According to rev-vdW-DF2, the reaction Ti(N(CH3)2)2Cp(NH)* → Ti(N(CH3)2)Cp(NH)* + N(CH3)2* on N/Ti-terminated TiN(100) has a length of the breaking Ti-N bond in the transition state of 2.72 angstrom, a TS imaginary mode frequency with a frozen slab (absolute value) of 77 1/cm, a net QTAIM charge on the adsorbate in the transition state of -0.83 e and a ZPE correction to the forward barrier of 0.01 eV.